First-principles data

## LaPdMnGe2 (I-4m2), -1% biaxial strain in the (110) plane
GAM results
mean atomic volume: 19.8 Å3/atom

## HfMn2Cu2Zn (Imm2)
LAK results
N(E) within ~0.4 eV of E_F: 0.719 states/eV per atom

## Cs2KGaF6 (Fm-3m)
DD-r²SCANH results
computed band gap: 11.77 eV

## MgSnO3 (P21/m)
SevenNet-0+D3(BJ) (machine-learned potential) results
lowest zone-center optical phonon frequency (negative if imaginary): 79.17 cm-1

## ilmenite-type zinc metagermanate (R-3), (0001) in-plane biaxial strain of -1.2%
r2SCAN meta-GGA results
ε(0): 13.4

## BaIn2P2 (R-3m)
r2SCAN meta-GGA results
unit-cell parameter a: 4.201 angstrom
c lattice constant: 27.60 angstrom
mass density: 5.066 g/cc
mean nearest-neighbor separation: 2.771 angstrom

## Sr2LaFeO6 (Fm-3m)
HSE06 hybrid DFT results
remark: not the ground state
computed band gap: 2.34 eV

## ScInGaN3 (P3m1), +0.75% uniaxial strain along [0001]
r2SCAN meta-GGA results
average transverse strain: -0.136 %

## ZrSnO4 (Cmmm)
HSE06 hybrid DFT results
computed band gap: 3.88 eV

## LaGaOSe2 (Pbcm)
HSE06 hybrid DFT results
computed band gap: 2.52 eV

## Li2ThGeS4 (P2/m)
r2SCAN meta-GGA results
mean atomic volume: 21.0 Å3/atom

## HgGa2Se2Te2 (C2)
DFT-LDA results
remark: without LO-TO splitting
highest optical phonon frequency at Γ: 242 cm-1